Computed values

We ran GGA-PBEsol on Hg4S3Te in P3m1, no. 156 and found that its Voigt–Reuss–Hill shear modulus is 13.98 GPa, its VRH Young's modulus is 38.57 GPa, its elastic stiffness c11 is 72.99 GPa, its elastic stiffness c12 is 46.51 GPa, its elastic stiffness c13 is 38.39 GPa and its elastic stiffness c33 is 85.70 GPa. When AgIn2Sn in Cm is calculated with DFT-LDA, the avg. Fermi velocity v_F is 9.430 10⁵ m/s.